Simulation summary

Task: estimate the rev-vdW-DF2 result for MoWSe₄ (P-6m2, No. 187) (remark: without LO-TO splitting).
Answer: ω_max(Γ) 344 cm^-1